DFT results

- TlHgCl3 (Pnma), (100) surface, 9.1 Å film: DFT-HSE06 ionisation energy 7.3 eV
- Rb<sub>2</sub>HOBr (0 1 0) (P2<sub>1</sub>/m), t<sub>film</sub> = 4.4 Å: DFT-PBEsol ionisation energy 4.7 eV
- Ba-Mg-Bi compound Ba<sub>2</sub>MgBi<sub>2</sub> (Cmc2<sub>1</sub>), (1 0 0) surface, t<sub>film</sub> = 7.5 Å: DFT-HSE06 ionisation energy 3.6 eV
- TiHf<sub>2</sub>S<sub>4</sub>Se<sub>2</sub>, two-dimensional crystal: optPBE-vdW ionisation energy 6.0 eV
- yttrium triiodide, two-dimensional crystal: DFT-HSE06 ionisation energy 6.4 eV
- NiVO<sub>4</sub> (nickel vanadium oxide) (C2/c), (1 1 0) surface, t<sub>film</sub> = 9.0 Å: DFT-r2SCAN ionisation energy 8.1 eV
- Al<sub>2</sub>Ga<sub>3</sub>As<sub>3</sub>Sb<sub>2</sub> (0 1 0) (Cm), t<sub>film</sub> = 6.2 Å: DFT-r2SCAN ionisation energy 5.2 eV
- Na2SrCoO4 (I-4), (100) surface, 8.5 Å film: DFT-r2SCAN ionisation energy 5.2 eV
- Be<sub>2</sub>HgZnTe<sub>4</sub> (beryllium mercury zinc telluride) (P3m1), (11-20) surface, t<sub>film</sub> = 6.3 Å: DFT-r2SCAN ionisation energy 5.6 eV
- Ruddlesden-Popper distrontium titanate (0 0 1) (I4/mmm), t<sub>film</sub> = 12.5 Å: DFT-PBEsol ionisation energy 4.1 eV
- perovskite bismuth indate (0 1 0) (Pna2<sub>1</sub>), t<sub>film</sub> = 5.6 Å: HSEsol ionisation energy 6.1 eV
- aluminium thiophosphate (C2/m), two-dimensional crystal, 2-layer-thick film: HSE06+D3 ionisation energy 6.8 eV